DFT results

Sc2TiVO6 (R3) was studied in r2SCANh (remark: not the ground state), where its highest spin moment of any atom equals 2.188 μ_B.

VPtS3Se (P3m1) (ferromagnetic configuration) was studied in M06-SX, where its highest spin moment of any atom equals 1.408 μ_B.

Within HSEsol, NbVO4 (Pmc21) is found to have a highest spin moment of any atom of 1.610 μ_B.

Within HSE06 hybrid DFT, lanthanum cobaltite (Imma) (at 6 GPa) is found to have a highest spin moment of any atom of 0.017 μ_B.